Simulation summary

Calculations on Ge3Si5 [Cm] (-0.75% uniaxial strain along [100]) with Tersoff (force field) yield a mean atomic volume of 20.9 Å3/atom. Calculations on zinc-blende SiGe [F-43m] with PBE yield a mean atomic volume of 22.0 Å3/atom.